Computed values

crystal & symmetry & theory & formation energy from the elements [eV atom⁻¹] \\
\hline
zinc beryllium telluride (Zn2BeTe3) & Cc, no. 9 & HSE06 hybrid DFT & -0.6 \\
thallium molybdenum nitride (TlMo2N4) & I-4, no. 82 & r2SCAN meta-GGA & -0.2 \\
CuCd2InSe4 & I-42m & r²SCAN+rVV10 & -0.6 \\
rubidium sodium magnesium fluoride (RbNaMg2F6) & P4mm, no. 99 & PBE0 & -3.4 \\